Computed values

At the LAK on r2SCAN geometries level, a Zn atom (neighbours O at 1.96, 2.03 and 2.06 Å; nearest metal Zn at 2.55 Å; 4.14 Å from the defect) at an O vacancy holding one H (charge 0; as H on metal; the missing O was bonded to 1 Ga and 2 Zn; nearest metals Ga at 1.6 Å, Zn at 2.1 Å, Zn at 2.9 Å, Zn at 3.1 Å and Zn at 3.5 Å) in amorphous gallium zinc oxide with an atomic Ga:Zn ratio of 1:5 (remark: a learned potential made the glass; this form is never the stable one in HSE06) shows a s-orbital spin population in the atom's PAW sphere of 0.058 electrons, a p component of the local spin magnetization in the PAW sphere of 0.055 electrons and a net spin of d character in the atom's projector augmented-wave sphere of 0.011 electrons.
According to r2SCAN, a substitutional nitrogen impurity at the oxygen site paired with a substitutional magnesium impurity at the hafnium site in monoclinic hafnium(IV) oxide (charge +2, at a 3-fold site of O, C1 symmetry, atom: the defect's N, with 2 O, 1 Mg and 1 Hf as neighbours) has an ωE (stiffest axis, all other atoms clamped) of 910 cm⁻¹, a middle principal Einstein frequency of the atom with the rest of the lattice held fixed of 698 cm⁻¹ and an Einstein-oscillator wavenumber ν̃_E for one atom vibrating along its axis of smallest force constant in an otherwise rigid lattice of 366 cm⁻¹.
According to r2SCAN, H at the (11-21)[1-100] symmetric tilt grain boundary in hcp Ru (interstitial, 1.19 solute atoms/nm²) (remark: the solute's site lies off the boundary plane) has a shortest H–Ru interatomic distance of 1.85 Å, a net atomic charge of the H solute from Bader analysis of -0.22 e and an expansion normal to the boundary relative to the clean boundary of 0.02 Å.
At the HSE06 level, tetragonal Mg (elemental magnesium) [I4/mmm] (crystal structure from r2SCAN) (remark: in the main functional it relaxed into a higher symmetry; the lattice has imaginary phonons at 295 K in one or more functionals) shows a ρ₀λ product along a (constant mean free path approximation) of 7.82 ×10⁻¹⁶ Ω m², a ρ₀λ product along c (constant mean free path approximation) of 7.84 ×10⁻¹⁶ Ω m² and a ρ×λ figure of merit (constant mean free path, from the isotropic average of the conductivity tensor) of 7.83 ×10⁻¹⁶ Ω m².
At the HSE06 ΔSCF on r2SCAN geometries level, an O atom (neighbours Zn at 1.89 Å (which has 4 O), Ga at 1.92 Å (4 O), Ga at 1.95 Å (4 O), Zn at 2.09 Å (4 O)) in amorphous indium gallium zinc oxide with an atomic ratio of In:Ga:Zn = 1:1:2 (pristine, quenched model 6) (remark: not checked against measurements; a learned potential made the glass) shows an O 1s BE shift vs. mean O BE of the defect-free film of 1.54 eV.
According to r2SCAN-D4//ωB97X-D3(BJ), the gas-phase reaction C6H5NH2 + cyclo[OSiH2OSiH2OSiH2] → C6H5NHSiH2OSiH2OSiH2OH (second reactant: a molecular model of a siloxane ring of three Si; surface modeled: silica) (remark: not checked against measurements) has a ΔrH(298 K) of 6.9 kJ/mol.
According to rev-vdW-DF2 on r2SCAN+rVV10 geometries, one CO molecule in hydrogen-containing amorphous carbon (36 at.% H, cell formula C96H54) (one cell's permeation bottleneck, inside a ring of 17 C, center 1.63 Å from the nearest original glass atom position, tightest contact 2.03 Å from O to H) (remark: not checked against measurements; the glass is a bond-switching model; for the intact gas, which may also react with the glass) has an energy barrier for permeation from the gas phase to the highest saddle point on the most favourable path through the glass of 1.73 eV and a diffusion barrier (highest point on the lowest-barrier path through the glass, relative to the lowest-energy site) of 1.86 eV.
According to rev-vdW-DF2, loss of one H atom from adsorbed CH3CH(CH3)NH to the surface, forming CH3CH(CH3)N* and H*, on Si-terminated CoSi2(111) (remark: this method missed its lab check) has an Ea from the adsorbed reactant of 1.49 eV.
At the LDA level, (Al, Nb):HfO2, antipolar orthorhombic Pbca, Al/(all cations) = 6.25%, Nb/(all cations) = 6.25% (stress-free, Hf28Al2Nb2O64 SQS supercell, one configuration) (remark: not checked against measurements) shows a calculated band-gap energy (counting any defect levels) of 3.12 eV.
According to r2SCAN, H_i at the Si3N4/GaN interface for both polarities of GaN (5.4 Å into the GaN from interface 2, the N face, (000-1), of GaN against Si3N4, bonded to 1 Ga + 1 N at charge +1, bonded to 3 Ga at charge -1, Fermi level at the VBM of GaN, against H2 molecules) (remark: one site in one model; the H stays a proton, with its electrons on the stack's own atoms; not checked against measurements) has a ΔEf, charge state 0 of 2.83 eV.
According to rev-vdW-DF2, the reaction CH3NC(CH3)NCH* + O* → CH3NC(CH3)NC* + OH* on the Ni(111) surface (remark: not checked against measurements) has a reaction energy relative to isolated adsorbed species, without coadsorbate interactions of -0.16 eV.
At the ωB97M-V//ωB97X-D3(BJ) level, loss of Cl⁺ from gas-phase CuCl(OH2)⁺ leaving neutral Cu(OH2) (remark: not checked against measurements; the double hybrid and the other functionals disagree) shows a 0 K dissociation energy of 8.70 eV.
At the rev-vdW-DF2 level, the elementary step CHNH* + * → HCN* + H* on Co(0001) (remark: this method missed its lab check) shows an Ea from the adsorbed reactant of 1.14 eV.
According to HISS, a substitutional nitrogen impurity at the silicon site in zinc-blende SiGe [F-43m] (ordered compound, not a random alloy, M_tot(q = +1) = 0 μB, M_tot(q = 0) = 1 μB) (remark: from an extrapolated curve; such barriers missed their lab check, and real ones can be far lower) has a classical electron trapping barrier from configuration-coordinate potential energy curves, defect charge +1 before capture of 1.81 eV.
At the HSE06 on r2SCAN+rVV10 geometries level, gadolinium-doped AlN, hexagonal BN-like polymorph with planarity enforced, 16.7% cation-site doping (on a wurtzite-phase (0001) template at -1% epitaxial strain, single quasirandom Al40Gd8N48 supercell) (remark: not checked against measurements; 4f levels left out) shows a VBM relative to the wurtzite film's VBM (anion-aligned) of 0.83 eV and an E_CBM − E_CBM(wurtzite film), aligned at the anions of -0.26 eV.
At the LAK on r2SCAN geometries level, an O atom (bonded to 1 In and 3 Zn; 3.36 Å from the defect) at an O vacancy (charge +2; the missing O was bonded to 3 In and 1 Zn; nearest metals Zn at 2.1 Å, In at 2.2 Å, In at 2.5 Å, In at 2.7 Å and Zn at 3.4 Å) in amorphous In-Zn oxide (In:Zn = 1:1) (remark: such values missed their lab check; a learned potential made the glass) shows a NQCC C_Q for ¹⁷O of 2.63 MHz.